Calculated properties

## In [No. 63]
r2SCAN results
magnetic moment per atom: 0.00 μB per atom

## CoPd5Ge3 [Amm2]
r2SCAN results
largest atom-resolved magnetic moment: 1.45 Bohr magnetons
saturation magnetization: 0.12 T
absolute spin polarisation at the Fermi level: 38 %
energy change from FM to the most stable non-FM ordering: 39 meV per magnetic atom

## CeCl6Cu [No. 13]
r²SCAN+U results
theoretical energy gap: 0.63 eV

## Y4B [P2/m]
r2SCAN results
E_f: -0.17 eV/atom

## SnY [No. 63]
the RPA on formation and cohesion (on r²SCAN's orbitals) results
remark: from white Sn
RPA formation energy: -0.90 eV/atom

## CuScZrS4 [Imma]
r2SCAN results
density ρ: 3.85 g/cm3
decomposition energy (negative if stable): -31 meV per atom
E_coh per atom: 5.29 eV/atom

## Ba2FeN2 [No. 12]
r2SCAN results
theoretical direct gap E_g^dir: 0.39 eV

## Mn2AlO5(OH) [Pmn21]
r2SCAN results
shear modulus of elasticity: 145 GPa
E: 356 GPa

## MnRh3Sb4 [No. 55]
r²SCAN+rVV10 results
E_f: -0.46 eV/atom

## Cd3IrO6 [Ia-3], transition: Néel
r²SCAN disordered spins results
mean-field Néel temperature T_N from disordered spin configurations: 407 K

## KSbSr [No. 129]
r²SCAN+rVV10 results
shear modulus of elasticity: 7 GPa
E: 18 GPa

## Nb4Fe5Ge3 [C2/m]
r2SCAN results
cell volume per atom: 14.2 Å^3/atom

## B3Mn4V(001) slab [No. 140]
r2SCAN results
work function Φ: 4.55 eV

## CoSi2Y4 [No. 12]
r2SCAN results
magnetic moment per atom: 0.00 μB per atom

## CoFe2 [No. 139], double counting: fixed, kelvin: 600
r²SCAN+DMFT at 600 K with a fixed double counting, paramagnetic results
DMFT gap in the paramagnetic phase: 0.0 eV
largest long-lived local moment of the paramagnet along a single axis from dynamical mean-field theory: 2.06 Bohr magnetons
largest instantaneous local magnetic moment along one axis from DMFT: 2.48 Bohr magnetons

## Co2Fe3 [No. 139]
r2SCAN results
K_0: 196 GPa

## MoO7W2 [No. 14]
r²SCAN+U+rVV10 results
magnetic moment per atom: 0.40 μB per atom

## BaCO3 [Cmcm]
r2SCAN results
density ρ: 4.61 g/cm3
decomposition energy (negative if stable): 79 meV per atom
E_coh per atom: 6.01 eV/atom
measured: BaCO3 (Pnma): density 4.3 g/cm³ (288 K)

## O24Ti5V14 [No. 164]
r²SCAN+U results
K_0: 170 GPa

## S3Sr4 [No. 166]
r2SCAN results
density ρ: 3.34 g/cm3
decomposition energy (negative if stable): 11 meV per atom
E_coh per atom: 4.39 eV/atom
DOS at E_F: 0.11 per eV per atom

## Co2CuPd3Zn6 [No. 164]
PBEsol results
cell volume per atom: 12.8 Å^3/atom

## Bi2O4Sn [No. 1]
r²SCAN+rVV10 results
magnetic moment per atom: 0.00 μB per atom

## VPdAs [P-62m]
LDA results
magnetic moment per atom: 0.00 μB per atom

## TiCrGe [P-62m], (11-21) surface
r2SCAN results
E_surf: 1.81 J m-2

## BiGaO3 [No. 87]
optB86b-vdW results
theoretical energy gap: 1.83 eV

## LaBi2ScO6 [P21]
r²SCAN+rVV10 results
theoretical energy gap: 2.94 eV

## FeIMnSe2 [No. 141]
r²SCAN+rVV10 results
cell volume per atom: 23.6 Å^3/atom

## GaS2 [No. 46]
r²SCAN+rVV10 results
density ρ: 3.29 g/cm3
decomposition energy (negative if stable): 54 meV per atom
E_coh per atom: 3.69 eV/atom

## BeGa2SiN4 [P3m1]
r2SCAN results
E_f: -0.79 eV/atom

## MoMn3As3 [P-1]
r²SCAN+rVV10 results
cell volume per atom: 16.7 Å^3/atom

## Ba2O6SnTc [No. 123]
HSE06 results
theoretical direct gap E_g^dir: 1.73 eV
density ρ: 7.23 g/cm3
decomposition energy (negative if stable): 10 meV per atom

## AuCuSe2 [No. 12]
r²SCAN+rVV10 results
cell volume per atom: 19.6 Å^3/atom